Computed values

Formula  Symmetry  System  Functional  Minimum optical phonon frequency ω$_{min}$ at the Γ point (imaginary modes negative) [cm⁻¹]
PdRuF6  R-3  +1% biaxial strain in the (0001) plane, other dimensions held  SevenNet-0 (machine-learned potential)  108.7